formula; symmetry; method; calculated E_onset − Eg [eV]; direct absorption edge (α = 10 μm⁻¹) [eV]; direct absorption coefficient at 589 nm [per μm]; ideal solar cell efficiency η (thickness L = 0.5 μm, direct absorption) [%]
Li2WBr6; R-3, rhombohedral; r²SCAN+U+rVV10 shifted to the HSE06 gap; 0.28; 3.09; 5.0; 22.4
Sr2ZrVO6; P-1; r²SCAN+U shifted to the HSE06 gap; 0.25; 2.96; 0.00; 5.3
LiAgZn2F8; Cmmm; r²SCAN shifted to the HSE06 gap; 0.67; 3.22; 0.35; 12.9
MnPdTeO6; P-31c, trigonal; r²SCAN+U shifted to the HSE06 gap; 0.03; 2.60; 0.00; 12.6